Computed values

gaseous C4H2, name: butadiyne
functional: CCSD(T)//ωB97X-D3(BJ)
remark: the ion is at best metastable
adiabatic electron affinity: -0.40 eV

nitrogen–lanthanum neutral-atom pair in isolation, lowest-energy state found, ratio of the interatomic potential to the unscreened nuclear repulsion
functional: scalar-relativistic r²SCAN
remark: not checked against measurements; r2SCAN's free La atom has a configuration that isn't the lowest in CCSD(T)
screening function (0.8 Å apart): 0.0230
screening function (0.9 Å apart): 0.0157
screening function (1 Å apart): 0.0100
screening function (1.1 Å apart): 0.00593
screening function (1.2 Å apart): 0.00307
screening function (1.3 Å apart): 0.00114

(101) surface of α-cristobalite SiO2 with 4.9 Q³ silanols/nm², band of the rock of CH3 bonded to N (the 3rd highest in wavenumber of 3 such; 2 modes per cell) at the reacting site after the step O-H* + Mo(NtBu)2(NMe2)2 → O-Mo(NtBu)2(NMe2)* + HNMe2, computational cell 1.6 nm² in area
functional: DFT-PBEsol
remark: such values missed their lab check in r2SCAN+rVV10; the product may have lower forms
harmonic wavenumber (intensity-weighted mean): 1026 cm-1

low-density amorphous InGaZnO4 (4.75 g/cm³), O atom (bonded to 1 In, 1 Ga and 1 Zn at 1.83 to 2.09 Å), defect-free quenched configuration #3
functional: r²SCAN with semicore states
remark: such values missed their lab check; a learned potential made the glass
quadrupole coupling C_Q of ¹⁷O: 4.39 MHz

freestanding Hf0.5Zr0.5O2 membrane with (101) faces and 8 cation layers, derived from the polar oIII polymorph (Pca2_1), polar axis c, Hf and Zr in alternate planes, at -3% biaxial strain, bare, faces named by its polarization as cut
functional: r²SCAN+rVV10
remark: not checked against measurements
energy of the equally strained crystal that it was cut from relative to the bulk monoclinic (P21/c) phase without strain: 117.9 meV per cation

CH3CHC adsorbed on N-terminated ε-TaN(10-11)
functional: rev-vdW-DF2
shortest bond from adsorbate C to surface Ta: 2.15 Å
longest C-C bond length within the adsorbate: 1.50 Å
C-H bond length within the adsorbate: 1.10 Å

adsorbed ZrCl4 on a fluorinated monoclinic HfO2 (-111) surface carrying 18.3 F atoms per nm², molecular adsorbate, areal density 0.76 nm⁻²
functional: HSE06-D3//r²SCAN+rVV10
remark: not checked against measurements; partly dissociated, with a bond stretched by over 18%; the surface is metastable, as it has a lower form
adsorption energy (negative if bound): -1.03 eV

zinc-blende GaP [F-43m], interstitial Zn, charge +2
functional: hybrid DFT (HSE06)
distance from Zn to P (the 4 nearest P): 2.41 Å
stretching force constant between Zn and P (the 4 nearest P): 3.8 eV/Å²
distance from Zn to Ga (the 6 nearest Ga): 2.84 Å
stretching force constant between Zn and Ga (the 6 nearest Ga): 2.0 eV/Å²

solid B3N3H6 (SMILES B1NBNBN1), crystalline molecular solid of P43212 symmetry, 4 formula units per primitive unit cell
functional: PBE0-D4//rev-vdW-DF2
remark: the same calculation in rev-vdW-DF2 missed its lab check on differences between like compounds
static sublimation energy (no vibrations): 49.2 kJ/mol
sublimation enthalpy at 298 K: 44.5 kJ/mol
D4 dispersion part of the static sublimation energy: 48.4 kJ/mol

wurtzite CoO(0001) with 5.7 bridging OH per nm² (a model of native cobalt oxide), reaction O-H* + HfCp(OMe)3 → O-Hf(OMe)3* + CpH (HfCp(OMe)3 = (cyclopentadienyl)trimethoxohafnium), 1.40 nm² surface unit cell, gas-phase pressure of 10 Pa
functional: transition-state theory on r²SCAN+rVV10
remark: this method missed its lab check on sticking probabilities; includes a rearrangement of the surface; other bonds change too; with estimated vibrations
log10 of the net rate per site in s⁻¹, ignoring competing reactions (150 °C): 4.1
log10 of the net rate per site in s⁻¹, ignoring competing reactions (250 °C): 4.1
log10 of the net rate per site in s⁻¹, ignoring competing reactions (350 °C): 4.1
log10 of the net rate per site in s⁻¹, ignoring competing reactions (450 °C): 4.0

gaseous Zn(NiPr2)⁻, singlet, anion of: (diisopropylamido)zinc
functional: ωB97X-D3(BJ)
Hirshfeld charge on the Zn atom: -0.32 e
Hirshfeld charge on the diisopropylamido ligand: -0.68 e

gaseous BCl3(PMe3), name: trichloro(trimethylphosphine)boron
functional: PBE0-D3(BJ)//ωB97X-D3(BJ)
remark: not checked against measurements
vertical ionization energy: 9.41 eV
adiabatic ionization energy (the cation is in loosely held pieces): 8.72 eV